Calculated properties

| Compound | Symmetry | System | Method | Conduction band minimum below the vacuum level [eV] |
|---|---|---|---|---|
| MgSnBi2 | R3m | (11-20) surface, 9.7 Å film | PBE | 4.28 |